DFT results

1. orthorhombic rubidium dichloroiodide [Pnma]: r²SCAN+rVV10 computed bandgap energy 2.61 eV
2. NaTl3Se4 [I422]: r²SCAN+rVV10 E_form -0.52 eV per atom
3. cubic BaKSb [F-43m]: DFT-HSE06 computed bandgap energy 1.77 eV
4. orthorhombic Ba4GeTe2 [Cmcm]: DFT-r2SCAN calculated density 4.57 g cm⁻³, ΔE vs. competing phases 100 meV atom⁻¹, cohesive energy 3.75 eV per atom
5. orthorhombic CuNSr [Cmcm]: r²SCAN+rVV10 calculated density 4.80 g cm⁻³, cohesive energy 4.15 eV per atom
6. tetragonal strontium azide [I4/mmm]: r²SCAN, of the electrons alone, at long wavelengths optical refractive index 1.621, optical anisotropy Δn 0.467
7. cubic BaPd [Pm-3m]: DFT-r2SCAN total magnetic moment per atom 0.00 μB per atom
8. cubic tin tungstate [P213]: DFT-HSE06 computed minimum direct band gap 4.74 eV; vs measured: band gap = 2.6 eV (β, cubic)